CCSD(T)//ωB97X-D3(BJ) predicts that gaseous ZnMe(tBu) (name: (tert-butyl)(methyl)zinc) has a vertical ionisation energy (VIE) of 8.43 eV.
HSE06 ΔSCF on r2SCAN+rVV10 geometries gives a surface Hf atom (bonded to 6 O, and to O of the adsorbate; 1.6 Å below the adsorbate-free surface's top heavy atom; one of 2 alike) beside the adsorbed product of the step O-Ti(OiPr)3* + H2O → O-Ti(OH)(OiPr)2* + iPrOH (earlier: Ti(OiPr)4 binds at O-H and loses OiPr as iPrOH) on OH-terminated m-HfO₂(1̄11) (terminal OH: 2.3 nm⁻², bridging OH: 2.3 nm⁻²) (at a coverage of 0.76/nm²) (remark: its lab check passed, but had no case like this; its calibration, in a metal, may not carry over; the product may have lower forms; less sure for a transition metal in a compound) a Hf 4f7/2 core-level binding energy (CLBE, from the surface's pre-adsorption vacuum level, aligned to one measured peak) of 21.46 eV.